NiSi–Si(001) interface, with interfacial Au
functional: r2SCAN
interface energy: 1.32 J/m²

β-Al$_{0.75}$Ga$_{1.25}$O$_3$/β-AlGaO$_3$ interface, (010) orientation, at the in-plane lattice constant of β-Al$_{0.75}$Ga$_{1.25}$O$_3$
functional: a dielectric-dependent hybrid + spin-orbit coupling
electron barrier from the first layer into the second: 0.334 eV
computed first layer's gap: 5.973 eV
computed second layer's gap: 6.336 eV

NbGe$_2$(10$\bar{1}$0) deposited on LaYO$_3$(100)
functional: r2SCAN+rVV10
shortest distance across: 1.95 Å
interface dipole: 1.13 eV

In$_{0.3125}$Ga$_{0.6875}$As$_{0.3125}$Sb$_{0.6875}$/Al$_{0.1875}$Ga$_{0.8125}$As$_{0.0625}$Sb$_{0.9375}$ interface, (001) orientation, at the in-plane lattice constant of AlSb
functional: HSE06 + spin-orbit coupling
hole barrier from the first layer into the second: -0.004 eV
computed second layer's gap: 0.623 eV

ScRh$_3$(110) deposited on InGaP$_2$(100) [zincblende (110)]
functional: r2SCAN+rVV10
remark: this method failed a lab check: work of separation
work of separation: 3.72 J/m²

Hg$_{0.1875}$Cd$_{0.8125}$S$_{0.5}$Se$_{0.5}$/In$_{0.8125}$Al$_{0.1875}$As interface, (110) orientation, at the in-plane lattice constant of In$_{0.8125}$Al$_{0.1875}$As
functional: HSE06 + spin-orbit coupling
hole barrier from the first layer into the second: -0.782 eV
computed first layer's gap: 1.331 eV
computed second layer's gap: 0.715 eV

LaSi–Si(001) interface, with interfacial Al
functional: r2SCAN with HSE06 band edges
remark: this method failed its lab check
electron barrier: 0.20 eV
hole barrier: 0.92 eV

MoTa on amorphous HfO2
functional: r2SCAN
remark: a learned potential made the glass
work function of the parted electrode: 4.040 eV
unrelaxed work of separation: 2.976 J/m²